ThRhGa (space group P-62m), isolated Mn solute atom | r²SCAN (remark: it replaces Rh) | E_sol at the solubility limit 0.22 eV | solute-induced volume change 1.3 Å³ per solute atom | solute magnetic moment 3.4 μB
1T-hafnium ditelluride (space group P-3m1), isolated Sn solute atom | r2SCAN+rVV10 (remark: it replaces Hf) | E_sol at the solubility limit 0.54 eV | solute-induced volume change 6.8 Å³ per solute atom
Ti₃ZnN (space group Pm-3m), isolated Al solute atom | r²SCAN (remark: it replaces Zn) | E_sol at the solubility limit 0.17 eV | solute-induced volume change 1.2 Å³ per solute atom
hexagonal Mn3Ge (space group P63/mmc), dilute Sn solute | r²SCAN (remark: it replaces Ge) | E_sol at the solubility limit 0.28 eV | solute-induced volume change 11.4 Å³ per solute atom
MnCoGe (space group P3m1), isolated Hf solute atom | r²SCAN (remark: it replaces Mn) | E_sol at the solubility limit 0.75 eV | solute-induced volume change 6.8 Å³ per solute atom
Zr₃Te (space group I-4), isolated Cu solute atom | r²SCAN (remark: it replaces Te) | E_sol at the solubility limit 0.38 eV | solute-induced volume change -7.7 Å³ per solute atom
TiTaC₂ (space group P4/mmm), isolated Cu solute atom | r²SCAN (remark: it replaces C) | E_sol at the solubility limit 2.33 eV | solute-induced volume change 8.2 Å³ per solute atom
BaNb₇O₉ (space group P4/mmm), isolated Ge solute atom | r²SCAN (remark: it replaces Nb) | E_sol at the solubility limit 4.18 eV | solute-induced volume change 2.3 Å³ per solute atom
MgAg₂In (space group Fm-3m), isolated Si solute atom | r²SCAN (remark: it replaces In) | E_sol at the solubility limit 0.86 eV | solute-induced volume change -7.7 Å³ per solute atom
CrB-type nickel monoboride, isolated Te solute atom | r²SCAN (remark: it replaces B) | E_sol at the solubility limit 7.34 eV | solute-induced volume change 21.1 Å³ per solute atom
AlB2-type yttrium diboride, dilute substitutional tantalum impurity at the yttrium site | r²SCAN | E_sol at the solubility limit 0.64 eV | solute-induced volume change -11.8 Å³ per solute atom
Zr₃Ti₂Ga₃ (space group P6₃/mcm), isolated Cu solute atom | r²SCAN (remark: it replaces Ga) | E_sol at the solubility limit 0.46 eV | solute-induced volume change -2.5 Å³ per solute atom | solute magnetic moment 0.1 μB